When PbGe2SSe2 (P3m1, #156) is calculated with HSE06 hybrid DFT, the electron band mass is 0.17 mₑ.

We ran r2SCAN+D4 on C7H8S (P2_1, #4) and found that its electron band mass is 1.43 mₑ.

When Co3Pd5 (Pmm2) is calculated with EAM (force field), the volume is 13.6 Å3/atom.

We ran GGA-PBEsol on Al5AgCo (R3m, #160) (on the lattice of CoCuAl5) and found that its net spin moment is 0.06 μB per atom.

We ran HSE06 hybrid DFT on MoTa4 (R-3m, #166) and found that its volume is 17.5 Å3/atom.

When Cr3Si-type AlNb3 (at 3 GPa) is calculated with MS1, the volume is 17.0 Å3/atom.

When Fe3CrTe4 (P-43m, #215) is calculated with GGA-PBEsol, the DOS within ~0.2 eV of EF is 1.261 states/eV per atom, the degree of spin polarisation around EF is -55.18 % and the max. atomic spin moment ms is 2.282 Bohr magnetons.

When Ga5Mn2Sc (I4/mmm, #139) (spins alternating (101) planes) is calculated with GGA-PBEsol, the volumetric mass density is 7.029 g/cm^3 and the average nearest-neighbor distance is 2.585 Å.

We ran HSE06 hybrid DFT on IrGe4 (P3121) and found that its calculated band gap Eg is 0.00 eV.

We ran PET-OMAD-S (machine-learned potential) on CdHgMgSe3 (P3m1, #156) and found that its volume is 27.7 Å3/atom.

When MoZrHfSe6 (P312, #149) is calculated with OFR2, the net spin moment is 0.22 μB per atom.

We ran B1WC on PbLi2GeS3Se (Cm, #8) and found that its calculated Eg^dir is 2.995 eV.

When SnGaIr2Fe4 (P-4m2, #115) is calculated with PET-OMat-S (machine-learned potential) (remark: without LO-TO splitting), the ω_max(Γ) is 244 cm-1.

When Ag2ZnSiTe3S (P1, #1) is calculated with PET-OMat-S (machine-learned potential), the G_Hill is 16.77 GPa, the VRH Young's modulus is 44.58 GPa, the ν (Hill average) is 0.329, the polycrystalline longitudinal sound velocity is 3.507 km s⁻¹, the vt (polycrystal) is 1.771 km s⁻¹ and the θD from elastic constants is 194.4 K.

When SnCa2O4 (Pbam, #55) (+3% biaxial strain in the (010) plane, other dimensions held) is calculated with GGA-PBEsol (remark: doubtful), the direction-averaged hole mass mh (harmonic mean) is 1.971 mₑ.

When AlZnCo2Rh2Ti2 (P-4m2, #115) (P-4m2 order with 100% unlike pairs) is calculated with MS-B86bl, the DOS within ~0.4 eV of EF is 0.610 states/eV per atom.